uncovered (111) face of iridium, surface Ir atom (bonded to 9 Ir, and to N of the adsorbate; 0.1 Å above the adsorbate-free surface's top heavy atom; one of 2 alike) beside reacted SiH(NMe2)3 (split into C6H18N3Si (on Ir) and H (on Ir)), at a coverage of 0.98/nm² / PBEsol ΔSCF on r2SCAN+rVV10 geometries (remark: its lab check passed, but had no case like this; other products may be lower) / Ir 4f7/2 binding energy (referenced to the Fermi level, calibrated to one measured line): 60.68 eV / Ir 4f7/2 CLS relative to the substrate component: -0.13 eV